DFT results

[r2SCAN+rVV10 with HSE06 band edges] Cd2Sn2SbP3 [C2], tin-on-cadmium antisite (remark: further charges may be stable): unpaired electron count at charge +2 = 0.00, unpaired electron count at charge +1 = 1, unpaired electron count at charge 0 = 0.00
[r2SCAN] BaSrLaBiO6 (1-12) surface [P-1], top layer O, then 2 O and O, from the bulk band edges: VBM depth below vacuum = 5.75 eV
[r2SCAN] calcium cobalt germanide (CaCo2Ge2) [I4/mmm], (101) slab, top layer half a layer of Ca, then Co: surface relaxation Δz of the outer Ca atoms (relative to the slab center, outward positive) = -0.17 Å
[HSE06] ZnRh2O4 [Fd-3m], interstitial O (remark: further charges may be stable): (0/2-) charge transition level above the VBM = 2.67 eV, (0/2-) charge transition level below the CBM = 0.23 eV